Relaxed structures from a DFT study of the aqueous cleavage of the Si-Si bond of SiH(SiH3)2-SiH3 (a cluster model of silicon) by OH⁻; 4 further explicit waters

They can include metastable forms and fragments. Learned potentials proposed many of the starting structures.

The reactants' complex (19 H, 5 O and 4 Si atoms, charge -1, singlet), relaxed in B3LYP-D4 in a continuum of water:
28
pbc="F F F"
Si -0.457 3.005 -1.795
Si -0.011 1.386 -0.157
Si 2.309 1.075 -0.01
Si -0.82 2.129 1.915
O -2.331 -1.41 1.829
O 0.536 -2.648 -0.346
O 1.041 -1.561 -2.68
O 0.403 -1.884 2.13
O -2.038 -2.569 -0.709
H 0.207 4.284 -1.43
H -1.918 3.255 -1.917
H 0.056 2.574 -3.123
H -0.678 0.114 -0.533
H 2.875 0.584 -1.295
H 2.957 2.372 0.321
H 2.651 0.097 1.058
H -0.435 1.202 3.01
H -2.301 2.256 1.897
H -0.241 3.467 2.213
H -1.375 -1.484 2.054
H 0.51 -2.176 1.155
H 0.863 -3.559 -0.374
H -2.359 -1.779 0.917
H 1.851 -1.039 -2.584
H 1.02 -1.149 2.251
H 0.885 -1.973 -1.766
H -2.176 -1.942 -1.433
H -1.023 -2.626 -0.598

The products' complex (19 H, 5 O and 4 Si atoms, charge -1, singlet), relaxed in B3LYP-D4 in a continuum of water:
28
pbc="F F F"
Si 0.862 3.622 0.279
Si 0.663 1.383 -0.448
Si -0.932 1.394 -2.191
Si 0.122 -2.75 -1.988
O 0.283 0.373 0.757
O 0.016 1.378 3.2
O -0.556 -3.098 1.881
O -2.028 -0.864 0.965
O 1.812 -1.636 1.481
H -0.413 4.121 0.868
H 1.921 3.797 1.314
H 1.203 4.526 -0.858
H 1.973 1.046 -1.097
H -0.569 2.395 -3.236
H -1.06 0.075 -2.873
H -2.287 1.755 -1.685
H -1.229 -2.451 -1.458
H 0.578 -4.064 -1.471
H 0.068 -2.801 -3.471
H 1.271 -0.847 1.165
H 0.106 1.008 2.274
H -0.857 1.796 3.212
H -1.164 -2.386 1.582
H 0.332 -2.691 1.763
H -2.324 -1.088 0.071
H -1.165 -0.362 0.836
H 2.3 -1.934 0.7
H 1.075 -1.697 -1.569

An intermediate (19 H, 5 O and 4 Si atoms, charge -1, singlet), relaxed in B3LYP-D4 in a continuum of water:
28
pbc="F F F"
Si 1.168 1.42 0.906
Si 0.701 0.729 -1.283
Si -0.906 1.869 -2.552
Si 2.231 -0.645 -2.406
O -0.45 -0.667 -0.699
O -1.929 -0.133 3.369
O 0.752 -2.524 0.824
O -2.536 0.183 0.737
O -0.753 -2.686 3.171
H 2.647 1.433 1.11
H 0.717 2.832 1.087
H 0.596 0.648 2.048
H 1.684 1.934 -1.711
H -2.248 1.228 -2.705
H -0.397 2.113 -3.935
H -1.158 3.219 -1.963
H 2.438 -0.155 -3.802
H 1.899 -2.098 -2.517
H 3.568 -0.575 -1.743
H -0.832 -1.168 -1.437
H -2.148 0.031 2.416
H -1.182 0.459 3.549
H 0.32 -1.826 0.255
H 1.643 -2.188 0.999
H -2.688 1.104 0.479
H -1.757 -0.12 0.187
H -1.167 -1.799 3.265
H -0.212 -2.619 2.351

An intermediate (19 H, 5 O and 4 Si atoms, charge -1, singlet), relaxed in B3LYP-D4 in a continuum of water:
28
pbc="F F F"
Si -3.171 0.382 -1.783
Si -1.487 -1.14 -1.18
Si -2.318 -2.658 0.415
Si 1.037 -1.5 2.071
O -0.182 -0.28 -0.592
O 1.986 2.07 1.729
O 2 0.496 -2.199
O 3.75 1.677 -0.337
O -0.285 2.346 0.169
H -2.665 1.403 -2.741
H -3.686 1.091 -0.581
H -4.306 -0.338 -2.423
H -1.084 -1.909 -2.393
H -3.545 -3.288 -0.154
H -2.706 -1.964 1.67
H -1.364 -3.749 0.745
H 0.131 -2.001 3.184
H 2.027 -2.654 2.048
H 1.873 -0.533 2.911
H 0.253 -0.69 0.278
H 1.153 2.208 1.213
H 1.885 1.185 2.124
H 2.618 0.922 -1.564
H 1.237 0.217 -1.65
H 3.152 1.854 0.432
H 4.056 2.551 -0.622
H -0.29 1.416 -0.163
H -0.068 2.885 -0.607
